Crystal & Symmetry & System & Method & Reflectance (589 nm) [%] & n(589 nm) & Extinction coefficient at 589 nm & n(193 nm) & Extinction coefficient at 193 nm \\
\hline
V3InN & Pm-3m & - & DFT (PBEsol) & 56.59 & 3.417 & 3.461 & 1.157 & 2.915 \\
Pt4Ag3Sn & I4/mmm, #139 & (110) in-plane biaxial strain of -2.4% & r2SCAN meta-GGA & 59.80 & 2.509 & 3.557 & 1.536 & 1.661 \\